When CaYAgSn [F-43m] is calculated with r2SCAN, the G-modulus is 31.0 GPa, the Young's modulus (Y) is 78.7 GPa, the Poisson's ratio σ is 0.27, the calculated density is 5.75 g/cm^3, the bulk modulus is 57.2 GPa and the elastic anisotropy index Aᵁ is 0.21.

When LiSrPO4 [P61] is calculated with r2SCAN, the G-modulus is 42.7 GPa, the Young's modulus (Y) is 108 GPa, the Poisson's ratio σ is 0.26, the calculated density is 3.55 g/cm^3, the bulk modulus is 74.6 GPa and the elastic anisotropy index Aᵁ is 0.15.

We ran r²SCAN+rVV10 on CaSnSb [P4/nmm] and found that its G-modulus is 21.0 GPa, its Young's modulus (Y) is 53.3 GPa, its Poisson's ratio σ is 0.27, its calculated density is 5.06 g/cm^3, its bulk modulus is 38.0 GPa and its elastic anisotropy index Aᵁ is 2.3.

When Ag3(O2)F2 [C2/m] is calculated with r2SCAN, the G-modulus is 10.5 GPa, the Young's modulus (Y) is 29.9 GPa, the Poisson's ratio σ is 0.42, the calculated density is 6.89 g/cm^3, the bulk modulus is 48.9 GPa and the elastic anisotropy index Aᵁ is 3.8.

When TiPt7Ge2 [I4/mmm] is calculated with r2SCAN, the G-modulus is 72.5 GPa, the Young's modulus (Y) is 195 GPa, the Poisson's ratio σ is 0.35, the calculated density is 16.2 g/cm^3, the bulk modulus is 213 GPa and the elastic anisotropy index Aᵁ is 0.70.

We ran r²SCAN+rVV10 on NiMnTeS [R3m] and found that its G-modulus is 10.6 GPa, its Young's modulus (Y) is 29.2 GPa, its Poisson's ratio σ is 0.37, its calculated density is 5.52 g/cm^3, its bulk modulus is 32.3 GPa and its elastic anisotropy index Aᵁ is 2.5.

When CaPtF6 [P-31c] is calculated with r2SCAN, the G-modulus is 13.2 GPa, the Young's modulus (Y) is 33.3 GPa, the Poisson's ratio σ is 0.26, the calculated density is 5.00 g/cm^3, the bulk modulus is 21.8 GPa and the elastic anisotropy index Aᵁ is 3.5. Experiment gives CaPtF6 (LiSbF6 type, R-3) a density of 4.86 g/cm³ (powder).

We ran r²SCAN+rVV10 on cotunnite-type SnCl2 [Pnma] and found that its G-modulus is 9.8 GPa, its Young's modulus (Y) is 25.5 GPa, its Poisson's ratio σ is 0.30, its calculated density is 4.01 g/cm^3, its bulk modulus is 18.9 GPa and its elastic anisotropy index Aᵁ is 2.3. Experiment gives it a density of 3.95 g/cm³ (given as specific gravity) and a bulk modulus of 31 GPa.

We ran r2SCAN on Ni3Pt3Al2 [Pmmm] and found that its G-modulus is 103 GPa, its Young's modulus (Y) is 268 GPa, its Poisson's ratio σ is 0.30, its calculated density is 13 g/cm^3, its bulk modulus is 220 GPa and its elastic anisotropy index Aᵁ is 0.57.

When C10H6Br6HgN2 [C2/m] is calculated with r²SCAN+rVV10, the G-modulus is 5.5 GPa, the Young's modulus (Y) is 14.5 GPa, the Poisson's ratio σ is 0.33, the calculated density is 3.47 g/cm^3, the bulk modulus is 14.0 GPa and the elastic anisotropy index Aᵁ is 2.6.

We ran r2SCAN on Cr3GaC [Pm-3m] and found that its G-modulus is 126 GPa, its Young's modulus (Y) is 292 GPa, its Poisson's ratio σ is 0.16, its calculated density is 6.40 g/cm^3, its bulk modulus is 144 GPa and its elastic anisotropy index Aᵁ is 0.18.

When ZrMo2O8 [P-3m1] is calculated with r2SCAN, the G-modulus is 12.3 GPa, the Young's modulus (Y) is 32.4 GPa, the Poisson's ratio σ is 0.32, the calculated density is 3.71 g/cm^3, the bulk modulus is 16.1 GPa and the elastic anisotropy index Aᵁ is 6.8. Experimentally, ZrMo2O8 (monoclinic, C2/c) has a density of 4.771 g/cm³ (powder, X-ray density, X-ray diffraction). Experimentally, ZrMo2O8 (α, P-31c) has a bulk modulus of 17 GPa.

When BaCr2S4 [Pmmn] is calculated with r2SCAN, the G-modulus is 30.3 GPa, the Young's modulus (Y) is 78.2 GPa, the Poisson's ratio σ is 0.29, the calculated density is 3.85 g/cm^3, the bulk modulus is 61.9 GPa and the elastic anisotropy index Aᵁ is 0.81.

We ran r2SCAN on Sr4RhTaO8 [Cmmm] and found that its G-modulus is 76.5 GPa, its Young's modulus (Y) is 195 GPa, its Poisson's ratio σ is 0.27, its calculated density is 6.42 g/cm^3, its bulk modulus is 142 GPa and its elastic anisotropy index Aᵁ is 0.52.

We ran r2SCAN on CrNiPdPt [I-4m2] and found that its G-modulus is 90.6 GPa, its Young's modulus (Y) is 234 GPa, its Poisson's ratio σ is 0.29, its calculated density is 12.5 g/cm^3, its bulk modulus is 188 GPa and its elastic anisotropy index Aᵁ is 0.66.

We ran r2SCAN on Sc3Mg2Ag3 [Immm] and found that its G-modulus is 30.0 GPa, its Young's modulus (Y) is 78.6 GPa, its Poisson's ratio σ is 0.31, its calculated density is 5.13 g/cm^3, its bulk modulus is 69.4 GPa and its elastic anisotropy index Aᵁ is 2.0.

When BaIrPdGe2 [I-4m2] is calculated with r2SCAN, the G-modulus is 29.6 GPa, the Young's modulus (Y) is 77.3 GPa, the Poisson's ratio σ is 0.31, the calculated density is 8.74 g/cm^3, the bulk modulus is 65.3 GPa and the elastic anisotropy index Aᵁ is 1.4.

When BaMg3TiN4 [Cm] is calculated with r2SCAN, the G-modulus is 70.0 GPa, the Young's modulus (Y) is 174 GPa, the Poisson's ratio σ is 0.24, the calculated density is 4.16 g/cm^3, the bulk modulus is 112 GPa and the elastic anisotropy index Aᵁ is 0.17.

We ran r²SCAN+rVV10 on AgMnTe2 [P21/m] and found that its G-modulus is 13.5 GPa, its Young's modulus (Y) is 36.4 GPa, its Poisson's ratio σ is 0.35, its calculated density is 6.67 g/cm^3, its bulk modulus is 38.2 GPa and its elastic anisotropy index Aᵁ is 1.2.

When TbWO4Br [P-1] is calculated with r2SCAN, the G-modulus is 22.6 GPa, the Young's modulus (Y) is 58.4 GPa, the Poisson's ratio σ is 0.29, the calculated density is 6.42 g/cm^3, the bulk modulus is 44.0 GPa and the elastic anisotropy index Aᵁ is 3.3.

We ran r2SCAN on V3MoB4 [Pmm2] and found that its G-modulus is 237 GPa, its Young's modulus (Y) is 562 GPa, its Poisson's ratio σ is 0.19, its calculated density is 6.51 g/cm^3, its bulk modulus is 298 GPa and its elastic anisotropy index Aᵁ is 0.08.

We ran r2SCAN on ZrPd4In3 [P4/mmm] and found that its G-modulus is 39.9 GPa, its Young's modulus (Y) is 109 GPa, its Poisson's ratio σ is 0.37, its calculated density is 10.1 g/cm^3, its bulk modulus is 137 GPa and its elastic anisotropy index Aᵁ is 1.6.

When Rh2In2Ga [Immm] is calculated with r2SCAN, the G-modulus is 54.9 GPa, the Young's modulus (Y) is 145 GPa, the Poisson's ratio σ is 0.32, the calculated density is 9.55 g/cm^3, the bulk modulus is 133 GPa and the elastic anisotropy index Aᵁ is 0.55.

We ran r2SCAN on Mg6PdCu [I4/mmm] and found that its G-modulus is 31.1 GPa, its Young's modulus (Y) is 78.3 GPa, its Poisson's ratio σ is 0.26, its calculated density is 3.49 g/cm^3, its bulk modulus is 52.0 GPa and its elastic anisotropy index Aᵁ is 3.8.

We ran r2SCAN on CaLaMgTaO6 [Pc] and found that its G-modulus is 83.8 GPa, its Young's modulus (Y) is 213 GPa, its Poisson's ratio σ is 0.27, its calculated density is 6.47 g/cm^3, its bulk modulus is 153 GPa and its elastic anisotropy index Aᵁ is 0.08.

When Y4Rh2Zn5 [P2/m] is calculated with r2SCAN, the G-modulus is 23.1 GPa, the Young's modulus (Y) is 62.6 GPa, the Poisson's ratio σ is 0.35, the calculated density is 6.42 g/cm^3, the bulk modulus is 70.5 GPa and the elastic anisotropy index Aᵁ is 0.64.

We ran r²SCAN+rVV10 on MgInBr3 [Pnma] and found that its G-modulus is 11.9 GPa, its Young's modulus (Y) is 30.1 GPa, its Poisson's ratio σ is 0.26, its calculated density is 4.47 g/cm^3, its bulk modulus is 20.7 GPa and its elastic anisotropy index Aᵁ is 0.62.

When Ba2In2O5 [C2/m] is calculated with r2SCAN, the G-modulus is 39.2 GPa, the Young's modulus (Y) is 101 GPa, the Poisson's ratio σ is 0.29, the calculated density is 6.28 g/cm^3, the bulk modulus is 70.5 GPa and the elastic anisotropy index Aᵁ is 1.3.

When Mn3WO6 [R3] is calculated with r²SCAN+U, the G-modulus is 52.3 GPa, the Young's modulus (Y) is 140 GPa, the Poisson's ratio σ is 0.34, the calculated density is 6.41 g/cm^3, the bulk modulus is 142 GPa and the elastic anisotropy index Aᵁ is 0.56.

When Ti4Co2Al5 [P2/m] is calculated with r2SCAN, the G-modulus is 83.7 GPa, the Young's modulus (Y) is 205 GPa, the Poisson's ratio σ is 0.23, the calculated density is 4.39 g/cm^3, the bulk modulus is 124 GPa and the elastic anisotropy index Aᵁ is 0.14.

When thortveitite-type Mg2As2O7 [C2/m] is calculated with r2SCAN, the G-modulus is 56.4 GPa, the Young's modulus (Y) is 146 GPa, the Poisson's ratio σ is 0.29, the calculated density is 3.97 g/cm^3, the bulk modulus is 114 GPa and the elastic anisotropy index Aᵁ is 0.39. In experiments on Mg2As2O7 (C2/m), the density is 3.982 g/cm³ (thortveitite type, directly measured density).

We ran r2SCAN on Ni6Si2B [P-62m] and found that its G-modulus is 86.7 GPa, its Young's modulus (Y) is 232 GPa, its Poisson's ratio σ is 0.34, its calculated density is 7.73 g/cm^3, its bulk modulus is 231 GPa and its elastic anisotropy index Aᵁ is 1.9.